Simulation summary

Q: What does r2SCAN+rVV10 give for the (112̄0) face of nickel trialuminide (R3̄m) (4.3 Å thick film)?
A: The workfunction is 4.5 eV.

Q: What does rVV10 give for a freestanding sheet of BaSrHf₂Se₁₂ (remark: doubtful)?
A: The workfunction is 5.6 eV.

Task: estimate the r2SCAN+rVV10 result for the (100) face of W₂Ga₅ (P4/mbm) (9.1 Å thick film).
Answer: workfunction 4.6 eV

Q: What does DFT-PBE give for the (110) face of TiGeSi (F222) (4.3 Å thick film)?
A: The workfunction is 3.8 eV.